Computed values

We ran G0W0 with spin-orbit coupling on BeZn2O3 [Cmc2_1, orthorhombic] and found that its theoretical energy gap is 4.66 eV. When CuBO2 [I-42d, tetragonal] is calculated with HSE06, the theoretical energy gap is 2.90 eV. When AlLaN2 [I-42d, tetragonal] is calculated with r²SCAN+rVV10, the theoretical energy gap is 2.54 eV. When LaY3SnSb3 [Pm-3m] is calculated with r2SCAN, the theoretical energy gap is 0.00 eV. We ran r2SCAN on Cu3Ni2Mg3Sc2Sb5 [Imm2, orthorhombic] and found that its theoretical energy gap is 0.00 eV. We ran HSE06 on VAu3Te4 [P-43m, cubic] and found that its theoretical energy gap is 0.91 eV. When InCoZr [P-62m, hexagonal] is calculated with r2SCAN, the theoretical energy gap is 0.00 eV. When RhOsHf2 [Fm-3m, cubic] is calculated with r2SCAN, the theoretical energy gap is 0.00 eV.